formula, space group, case, theory, result, expt.
Ti3MoAl8, "Imm2, #44", (001) plane strained biaxially by -3%, DFT (PBEsol), a 3.784 Å; b lattice parameter 3.806 Å; lattice constant c 24.62 Å; ρ 4.266 g/cc; average nearest-neighbor distance 2.662 Å; distance from titanium to the closest atom in its first coordination shell 2.666 Å, -
HgS, "P6_3mc, #186", -, DFT (PBEsol), a 4.165 Å; lattice constant c 13.60 Å; ρ 7.565 g/cc; average nearest-neighbor distance 2.549 Å; distance from sulfur to the closest atom in its first coordination shell 2.549 Å; maximum distance from S to its first-shell neighbors 2.556 Å, HgS (P3121): density = 8.09 g/cm³ (vermilion)
Y3Sc2AlN6, P3m1, +1.2% uniaxial strain along [11-20], DFT (PBE), a 3.301 Å; lattice constant c 16.00 Å; ρ 5.100 g/cc; average nearest-neighbor distance 2.289 Å; distance from scandium to the closest atom in its first coordination shell 2.287 Å; maximum distance from Sc to its first-shell neighbors 2.318 Å, -
ZnTlGaO4, "R3m, #160", [11-20] axis strained uniaxially by +2%, DFT (PBE), a 3.426 Å; lattice constant c 26.13 Å; ρ 7.467 g/cc; average nearest-neighbor distance 2.019 Å; distance from zinc to the closest atom in its first coordination shell 2.004 Å; maximum distance from Zn to its first-shell neighbors 2.049 Å, -